DFT results

trigonal PtKRbC2 (space group P3m1, #156) was studied in DFT (r2SCAN) (remark: doubtful), where its hole effective mass (harmonic mean over directions) equals 0.461 m0.
Rb2TlInO4 (space group P2/m) (-2% biaxial strain in the (010) plane) was studied in MACE-MPA-0 (machine-learned potential), where its atomic volume equals 16.5 Å³/atom.
orthorhombic Ba4SeTe3 (space group Cmmm, #65) (+1.6% biaxial strain in the (001) plane) was studied in DFT (r2SCAN), where its longest center-to-vertex distance in the Te coordination polyhedron equals 3.599 Å and its strain along the (001) plane normal equals -1.131 %.
Within DFT (LDA), Fe3Rh (space group Pm-3m) (remark: not the ground state; doubtful) is found to have an atomic volume of 10.6 Å³/atom.